PBE predicts that a Sb-for-Ge substitution (Sb_Ge) in AgKGeF6 [No. 216] (substitution level 1/4) (remark: doubtful) has a substitution energy of 1.57 eV.
PET-OMat-S (machine-learned potential) gives an Al-for-Ga substitution (Al_Ga) (site 6 of 6) in Ga6AsSb5 [No. 8] (substitution level 1/18) a substitution energy of 0.00 eV.
PBEsol predicts that a Ti-for-Nb substitution (Ti_Nb) in NbTaO5 [No. 6] (substitution level 1/4) has a substitution energy of 1.20 eV.
PBEsol gives a Nb-for-Ta substitution (Nb_Ta) in Ta2O5 [No. 65] (substitution level 1/8) (remark: doubtful: it includes the strain energy of another functional's geometry) a substitution energy of 0.77 eV.
PBE predicts that a Te-for-As substitution (Te_As) in Be2K2AsP [No. 187] (substitution level 1/4) (remark: doubtful: it includes the strain energy of another functional's geometry) has a substitution energy of 0.65 eV.
PET-OMAD-S (machine-learned potential) gives In substituting for Mo (site 1 of 3) in TiMoN2 [P-6] (1 in 9) a substitution energy of 3.38 eV.
PBEsol predicts that a Te-for-Bi substitution (Te_Bi) in half-Heusler BiCuMg [No. 216] (substitution level 1/8) (remark: doubtful) has a substitution energy of -0.08 eV.
PBE+D3(BJ) predicts that Te substituting for As in zinc-blende InAs [F-43m] (1 in 16) (remark: doubtful: it includes the strain energy of another functional's geometry) has a substitution energy of 0.40 eV.
vdW-DF-cx gives Al substituting for Hf (site 1 of 2) in Hf3SnO8 [Immm] (1 in 6) a substitution energy of 4.68 eV.
MACE-MPA-0 (machine-learned potential) predicts that a Si-for-C substitution (Si_C) in TaScC2 [No. 166] (substitution level 1/14) has a substitution energy of 2.82 eV.
PBE gives an O-for-N substitution (O_N) in MoZrN2 [No. 187] (substitution level 1/18) a substitution energy of -1.51 eV.
r²SCAN gives a W-for-In substitution (W_In) in corundum-type In2O3 [No. 167] (substitution level 1/12) (remark: doubtful) a substitution energy of 1.82 eV.